Calculated properties

[r2SCAN] Pb2Y2O7 (331) surface in Fd-3m (remark: may be polar): specific surface energy = 1.14 J/m^2
[r2SCAN] Ba3Ca4H12BrCl (0001) surface in P-6: specific surface energy = 0.54 J/m^2
[r²SCAN+rVV10] MgCd2BeS4 in I-4, (110) surface: specific surface energy = 0.68 J/m^2
[r2SCAN] Lu2Mn2B7C (112) surface in Pmc21: specific surface energy = 2.48 J/m^2